When the gas-phase formation of AlH2Cl and SiH3CH3 from AlH(CH3)Cl and SiH4 via ligand exchange is calculated with PBE0-D3(BJ)//ωB97X-D3(BJ) (remark: not checked against measurements), the reaction enthalpy at 298 K is 8.8 kJ/mol.
When the reaction Ir(MeCp)(cod)* → Ir(cyclo[C(CH2)CHCHCHCH])(cod)* + H* on Ir(211) precovered with 7.7 CO per nm² (1.82 nm² cell, cod: 1,5-cyclooctadiene) is calculated with harmonic transition-state theory on r²SCAN+rVV10//rev-vdW-DF2 (remark: the same calculation in rev-vdW-DF2 missed its lab check on clean surfaces' barriers; may be too fast, as any rise to the separated fragments isn't counted), the log10 of the forward rate constant in s⁻¹ (200 °C) is 7.9, the log10 of the forward rate constant in s⁻¹ (300 °C) is 8.8 and the log10 of the forward rate constant in s⁻¹ (400 °C) is 9.4.
We ran r²SCAN+rVV10 on TiO2:Pb,Ta (rutile, 1 Pb_Ti + 2 Ta_Ti in 16 f.u.) (lowest arrangement found, stress-free, space group P1) (remark: not checked against measurements; the rutile cell can't hold a distortion that may lower it) and found that its effective coordination number of Ta is 5.9, its largest displacement of Ta from its ideal site is 0.09 Å, its mean bond length of Pb is 2.312 Å, its shortest bond of Pb is 2.273 Å, its effective coordination number of Pb is 6 and its largest displacement of Pb from its ideal site is 0.17 Å.
When Si_Hf point defect close to the interface of amorphous HfO2 on amorphous In3GaZn2O8 (0.2 Å into the amorphous In3GaZn2O8 from interface 1, at a site bonded to 6 O, Fermi level at the VBM of amorphous In3GaZn2O8, against Si and hcp Hf) is calculated with r2SCAN meta-GGA (remark: one site in one model; includes a wider rearrangement of the stack; not checked against measurements), the formation energy (charge 0) is 2.87 eV.
When an O vacancy with added 2 F near the interface of SiO2 on Si0.75Ge0.25(110) strained to Si (0.3 Å into the amorphous SiO2 from interface 1) is calculated with r2SCAN meta-GGA (remark: one site in one model; shallow levels aren't counted), the stable charge across the gap of Si0.75Ge0.25 is 0.00 e.
When a single Ir adatom at an A step (with a square microfacet) of Hf(0001) is calculated with RPBE (remark: the program warned about an electronic state; the slab's magnetism may be an artefact), the energy at the step's foot relative to the terrace is -0.644 eV.
We ran harmonic transition-state theory on r²SCAN+rVV10//rev-vdW-DF2 on the reaction AlCl3* → AlCl2* + Cl* on Al-terminated Al3Ti(110) precovered with 3.6 CH3CH(CH3)O per nm² (1.4 nm² cell) (remark: the same calculation in rev-vdW-DF2 missed its lab check on clean surfaces' barriers; the layer rearranges into a higher form than its reference, and a lower one may exist; no saddle was found on the path; may be too fast, as any rise to the separated fragments isn't counted) and found that its log10 of the reaction probability per collision from the gas (300 °C, if the layer doesn't block it) is 0.0.
We ran rev-vdW-DF2 on Ni(CH2CHCH2)2 adsorbed on the CH2CHCH2-precovered Si-terminated NiSi2(111) surface (5.2 CH2CHCH2/nm²) (1.15 nm² cell) (remark: this method missed its lab check on clean surfaces; the surface itself rearranges; it may split as it lands; the layer has a lower arrangement that the search missed; the search may have missed a lower arrangement of the layer) and found that its adsorption energy (negative if bound) is -0.59 eV.
When silicon-site magnesium neighboring oxygen-site fluorine (Mg_Si–F_O) in α-quartz SiO2 (space group P3221, no. 154) (net spin 1 μB at charge +2 and 0 μB at charge +1) is calculated with HSE06 hybrid DFT (remark: it has rearranged away from the named sites; from an extrapolated curve; such values missed their lab check), the relaxation energy (charge +2, from the geometry of charge +1) is 1.38 eV and the Huang Rhys factor (charge +2, from the geometry of charge +1) is 31.
We ran PBEsol ΔSCF on r²SCAN geometries on an interstitial hydrogen atom neighboring an oxygen vacancy (H_i–V_O) in tetragonal SrTiO3 (space group I4/mcm, no. 140) (charge +1, on the O site with 2 Ti at 1.96 Å and 4 Sr at 2.67 to 2.85 Å, atom: Ti with 5 O at 1.85 to 1.97 Å and 1 H at 2.04 Å, 2.0 Å from the defect) (remark: such values missed their lab check, which had only other elements; the H fills the vacancy) and found that its core-level Ti 2p binding-energy shift (relative to the perfect crystal) is -0.19 eV.
We ran r2SCAN meta-GGA on Cd-substituted wurtzite ZnO (8.33% cation-site substitution) ((0001) film at -1% biaxial strain, one quasi-random Zn44Cd4O48 cell, single domain) (remark: not checked against measurements) and found that its elastic constant C11 is 202 GPa, its elastic constant C12 is 129 GPa, its elastic constant C13 is 116 GPa, its elastic constant C33 is 228 GPa and its elastic constant C44 is 33 GPa.
When wurtzite-structure Zn0.67Mg0.33O with 12.5% cation-site occupancy by scandium and 6.25% charge-compensating metal-site vacancies (stress-free, one quasi-random Zn23Mg16Sc6O48 cell) is calculated with r²SCAN+rVV10 (remark: the same calculation in HSE06 missed its lab check), the calculated band gap (counting any defect levels) is 1.9 eV.
We ran LAK on r²SCAN geometries on an O atom (bonded to 2 In and 1 Ga; 2.79 Å from the defect) at interstitial H (charge -1; as H on metal; nearest metals In at 1.9 Å, In at 2.0 Å, Ga at 2.7 Å, In at 3.1 Å and Zn at 3.2 Å) in a-In–Ga–Zn–O with cation ratio In:Ga:Zn = 2:3:1 (remark: such values missed their lab check; a learned potential made the glass; usually not the lowest form at this charge; includes a lasting rearrangement of the glass) and found that its quadrupole coupling C_Q of ¹⁷O is 4.92 MHz.
We ran LAK ΔSCF on r²SCAN geometries on a Ta atom (bonded to 2 O at 1.97 to 2.10 Å and 4 N at 2.00 to 2.16 Å; bonded to the added N; 0.6 Å outside the electrode's outer plane) at interstitial N (1.6 Å into the amorphous HfO2 from the electrode's outer plane) in a stack of TaN(001)/amorphous HfO2/TaN(001) with an excess of 4.8 O atoms nm⁻² (remark: atoms' shifts narrowly missed their lab check; one small model of the interface; the stack has a lower, rebuilt form; includes a wider rearrangement of the stack) and found that its difference of the Ta 4f binding energy from that of gaseous TaF5 (the solid's counted from the Fermi level, and the gas's from the vacuum level) is -11.01 eV and its core-level Ta 4f binding-energy shift (relative to the mean line inside the electrode without the defect) is 0.77 eV.
We ran r²SCAN+rVV10 on antipolar orthorhombic (Pbca) HfO2 doped with 12.5 cat.% Eu, charge-compensated by oxygen vacancies on 3.12% of the O sites (stress-free, one quasi-random Hf28Eu4O62 cell) (remark: not checked against measurements; 4f levels left out) and found that its calculated band gap (counting any defect levels) is 4.3 eV.
We ran r²SCAN+rVV10 on the band of the bend of OH bonded to two Hf and Mo (the lower in wavenumber of 2 such; one mode per cell) at the reacting site before the step O-H* + O-MoO2Cl* → (O)2MoO2* + HCl (earlier: MoO2Cl2 binds at O-H and loses Cl as HCl) on hydroxylated monoclinic HfO2(001) slab carrying 7.6 bridging OH groups per square nanometer (1.1 nm² cell) (remark: not checked against measurements; less sure, as it couples to atoms that were held) and found that its infrared intensity (per cell, field normal to the surface) is 12 km/mol.
We ran LAK with a full core hole on r²SCAN geometries on an O atom (neighbours Zn at 1.94 Å (which has 5 O), Zn at 1.98 Å (5 O), Zn at 2.01 Å (4 O), In at 2.26 Å (6 O)) in amorphous indium zinc oxide with an atomic In:Zn ratio of 1:5 (defect-free, quenched sample 2, 1 eV broadening, energy scale calibrated to ZnO's measured peak) (remark: not checked against measurements; a learned potential made the glass) and found that its peak cross-section of the O K-edge absorption (1st of 2 peaks) is 0.87 Mb and its peak cross-section of the O K-edge absorption (2nd of 2 peaks) is 0.89 Mb.
We ran harmonic transition-state theory on RPBE//rev-vdW-DF2 on CH3C(CH3)C(CH3)CH3(ads) → CH3C(CH2)C(CH3)CH3(ads) + H(ads) on RuAl(110) with mixed Al/Ru termination and found that its log10 of the backward rate constant in s⁻¹ (300 °C, per site at unit coverages) is 4.0 and its log10 of the reaction probability per collision from the gas (300 °C) is -13.0.
When an O atom (bonded to 2 In and 2 Zn; 3.17 Å from the defect) at an O vacancy (charge +2; the missing O was bonded to 2 In and 2 Zn; nearest metals In at 2.4 Å, In at 2.5 Å, Zn at 2.5 Å, Zn at 2.9 Å and Zn at 2.9 Å) in amorphous indium zinc oxide with an atomic In:Zn ratio of 1:3 is calculated with r2SCAN meta-GGA (remark: such values missed their lab check; a learned potential made the glass), the quadrupole coupling C_Q of ¹⁷O is 2.17 MHz and the field-gradient asymmetry η is 0.68.
We ran r²SCAN on r²SCAN+rVV10 geometries on the reaction Ge-O + HBr → Ge-Br + H-O of one molecule with one Ge-O bond in a-GeO2 (lowest found in a search over such bonds) (remark: barely checked against measurements; a learned potential made the glass; probably about 0.2 eV too low, to judge by coupled cluster on molecules; the attacked bond doesn't fully break; a higher saddle may lie on the way) and found that its transition-state energy (relative to the free gas and the empty glass) is 0.25 eV.
We ran RPBE//r²SCAN+rVV10 on the reaction GeH3CH3(g) → GeH2CH3* + H* (dissociative adsorption) at facing atoms of two dimer rows (bare Si and bare Si) on bare Si(001)-2×1 surface (2.36 nm² cell) (remark: not checked against measurements; a state with two lone dangling bonds may have a lower, spin-polarized form) and found that its reaction energy (from the separated reactants to the product) is -1.37 eV.
When an O atom (neighbours Zn at 1.93 Å (which has 4 O), Zn at 2.04 Å (5 O), Zn at 2.05 Å (5 O), Zn at 2.14 Å (5 O); 2.7 Å from the defect) at interstitial H (charge -1; as H on metal; nearest metals Zn at 1.6 Å, Zn at 1.8 Å, Zn at 2.7 Å, Zn at 3.0 Å and Ga at 3.1 Å) in a-In–Ga–Zn–O with cation ratio In:Ga:Zn = 1:1:4 is calculated with HSE06 ΔSCF on r²SCAN geometries (remark: not checked against measurements; a learned potential made the glass; usually not the lowest form at this charge; without the cell's charged background, about 0.2 eV higher per unit of positive charge), the core-level O 1s binding-energy shift (relative to its element's mean in the defect-free film) is -1.24 eV.
We ran HSE06-D3(BJ)//r²SCAN+rVV10 on the etch step *Al + *OH + HCl(g) + H2O(g) → *Al-Cl + H2O(g) + H2O(g) (HCl turning OH into H2O, with H2O as the proton's relay) on hydroxylated α-Al2O3(0001) slab with a terminal OH density of 5.1 nm⁻² and a bridging OH density of 5.1 nm⁻² (1.37 nm² cell) (remark: not checked against measurements) and found that its co-adsorption energy of both molecules before reaction (negative if bound) is -1.25 eV, its reaction energy (from the separated reactants to the separated products) is -0.33 eV, its reaction energy (from the separated reactants to the separated products, at the best site found) is -0.42 eV, its reaction energy (from the separated reactants to the adsorbed products, before desorption) is -1.97 eV and its desorption energy of both gaseous products is 1.64 eV.
When an O atom (of a hydroxyl; neighbours Zn at 1.99 Å (which has 4 O), Zn at 2.00 Å (5 O), Zn at 2.07 Å (5 O); H at 1.008 Å; 1.01 Å from the defect) at interstitial H (charge +1; as a hydroxyl; nearest metals Zn at 2.4 Å, Zn at 2.5 Å, Zn at 2.5 Å, Zn at 2.6 Å and Zn at 2.8 Å) in amorphous gallium zinc oxide with an atomic Ga:Zn ratio of 1:5 is calculated with LAK with a full core hole on r²SCAN geometries (remark: such values missed their lab check; a learned potential made the glass; includes a lasting rearrangement of the glass), the shift of the onset of the O K-edge absorption (relative to the same atom without the defect) is 1.94 eV and the shift of the centroid of the O K-edge absorption (relative to the same atom without the defect) is 1.36 eV.
We ran HSE06 on r²SCAN geometries on an O atom (bonded to 1 Ga and 2 Zn; 2.62 Å from the defect) at an O vacancy with one H 4.2 Å away (charge -1; as H on metal; the missing O was bonded to 1 Ga and 3 Zn; the metals nearest to the vacant site are Zn at 1.4 Å, Zn at 1.4 Å, Zn at 1.6 Å, Zn at 3.4 Å and Zn at 3.4 Å) in a-In–Ga–Zn–O with cation ratio In:Ga:Zn = 1:3:6 (remark: such values missed their lab check; a learned potential made the glass; metals trap two of the electrons, and in HSE06 such forms are almost never as stable as charge +1) and found that its quadrupole coupling C_Q of ¹⁷O is 5.00 MHz.
We ran HSE06 hybrid DFT on boron-site chromium (Cr_B) in BN (space group F-43m, no. 216) (net spin 4 μB at charge -1 and 5 μB at charge -2) (remark: such energies were too low in their lab check) and found that its vertical photoionization energy (electron release from charge -2) is 0.54 eV and its vertical emission energy if radiative (hole capture at charge -2) is 5.25 eV.
When cyclo[C(CH3)(SiI3)CHCHCHCH] adsorbed on Si-terminated HfSi(210) (axes b < c < a) is calculated with optB88-vdW//rev-vdW-DF2 (remark: the same calculation in rev-vdW-DF2 missed its lab check on binding energies; an adsorbate has partly split; some starts fell apart, so it may be short-lived), the harmonic free energy of adsorption at 10 Pa (200 °C) is -1.00 eV, the harmonic free energy of adsorption at 10 Pa (300 °C) is -0.70 eV and the harmonic free energy of adsorption at 10 Pa (400 °C) is -0.40 eV.
We ran r²SCAN on HSE06 geometries on an interstitial hydrogen atom neighboring gallium-site calcium (H_i–Ca_Ga) in GaN (charge +1, spin 1/2, about C1 symmetry, nucleus: Ga with 4 N at 1.93 to 1.96 Å, 1.96 Å from the atom with the most spin) and found that its quadrupole coupling eQVzz/h of ⁶⁹Ga is 16.6 MHz and its net spin on the atom (in its Voronoi cell) is -0.007 electrons.
We ran detailed balance with unit sticking on r²SCAN+rVV10//rev-vdW-DF2 on H2O2 adsorbed on Co(0001) (remark: the same calculation in rev-vdW-DF2 missed its lab check on binding energies; some starts fell apart, so it may be short-lived) and found that its log10 of the desorption rate constant in s⁻¹ (200 °C) is 8.5, its log10 of the desorption rate constant in s⁻¹ (300 °C) is 9.7 and its log10 of the desorption rate constant in s⁻¹ (400 °C) is 10.4.
When the oxidative addition Ru(C6H6)(g) + HF(g) → RuH(C6H6)F(g) is calculated with transition-state theory with Eckart tunneling on PW6B95-D3(BJ)//ωB97X-D3(BJ) (ωB97X-V for some structures) (remark: the same calculation in ωB97M-V missed its lab check on rates; needs a change of spin, so may be far slower; may be far slower at low pressure; a path in another spin may be far faster), the log10 of the rate constant in cm³ molecule⁻¹ s⁻¹ (100 °C, triplet path, high-pressure limit) is -15.8, the log10 of the rate constant in cm³ molecule⁻¹ s⁻¹ (200 °C, triplet path, high-pressure limit) is -14.8, the log10 of the rate constant in cm³ molecule⁻¹ s⁻¹ (300 °C, triplet path, high-pressure limit) is -14.1 and the log10 of the rate constant in cm³ molecule⁻¹ s⁻¹ (400 °C, triplet path, high-pressure limit) is -13.6.
When a gallium vacancy neighboring oxygen-site sulfur (V_Ga–S_O) in monoclinic Ga2O3 (on the Ga site with 4 O neighbours at a mean 1.84 Å and the O site with 3 Ga neighbours at a mean 1.87 Å, net spin 0 μB at charge +1 and 1 μB at charge 0) is calculated with HSE06 hybrid DFT (remark: one charge is never the lowest (negative U); the same atoms are lower as another defect; it has rearranged away from the named sites; the host also self-traps holes; from an extrapolated curve; such barriers missed their lab check, and real ones can be far lower), the Marcus capture barrier (hole capture at charge 0) is 0.12 eV.
When W(NtBu)2(NMe2)2 adsorbed on 4H-SiC(0001), with one H on each top Si atom (coverage 0.64 per nm², intact) is calculated with r²SCAN+rVV10, the deformation energy of the surface is 0.00 eV, the deformation energy of the adsorbate is 0.01 eV, the interaction energy of the deformed adsorbate and surface is -0.62 eV and the nonlocal dispersion term of the adsorption energy is -0.58 eV.